Simulation summary

hybrid DFT (HSE06) gives Pb substituting for Si in low quartz (silica) (charge -1, spin 1/2, about C1 symmetry, nucleus: O with 1 Si at 1.58 Å and 1 Pb at 2.13 Å, 2.13 Å from the atom with the most spin) a principal ¹⁷O hyperfine value (smallest in size) of -86.3 MHz, a principal ¹⁷O hyperfine value (middle in size) of -86.5 MHz, a principal ¹⁷O hyperfine value (largest in size) of -178 MHz and a core-polarization part of the isotropic ¹⁷O hyperfine coupling of 24.4 MHz.
hybrid DFT (HSE06) predicts that Sc substituting for Al in alpha-aluminum oxide (R$\bar{3}$c) (charge -1, spin 1/2, about C1 symmetry, nucleus: O with 3 Al at 1.81 to 1.95 Å and 1 Sc at 2.19 Å, 2.19 Å from the atom with the most spin, the 3rd highest in isotropic coupling's size of 3 such) has a principal ¹⁷O hyperfine value (smallest in size) of -4.36 MHz, a principal ¹⁷O hyperfine value (middle in size) of -4.84 MHz, a principal ¹⁷O hyperfine value (largest in size) of -8.89 MHz and a core-polarization part of the isotropic ¹⁷O hyperfine coupling of 0.44 MHz.
hybrid DFT (HSE06) predicts that W substituting for Zr in monoclinic zirconium dioxide (charge 0, spin 1, about C1 symmetry, nucleus: O with 3 Zr at 2.17 to 2.28 Å and 1 W at 2.20 Å, 2.2 Å from the atom with the most spin) has a principal ¹⁷O hyperfine value (smallest in size) of 0.08 MHz, a principal ¹⁷O hyperfine value (middle in size) of -1.99 MHz, a principal ¹⁷O hyperfine value (largest in size) of 4.62 MHz and a core-polarization part of the isotropic ¹⁷O hyperfine coupling of 0.55 MHz.
hybrid DFT (HSE06) gives F substituting for O complexed with Si substituting for Hf in ferroelectric orthorhombic hafnia (charge 0, spin 1/2, on the O site with 3 Hf at a mean 2.10 Å, about C1 symmetry, nucleus: O with 3 Hf at 2.09 to 2.16 Å, 2.51 Å from the atom with the most spin) (remark: this charge is never the stable one; the electron may be partly the host's own) a principal ¹⁷O hyperfine value (smallest in size) of -30.9 MHz, a principal ¹⁷O hyperfine value (middle in size) of -31.0 MHz, a principal ¹⁷O hyperfine value (largest in size) of -46.2 MHz and a core-polarization part of the isotropic ¹⁷O hyperfine coupling of 3.40 MHz.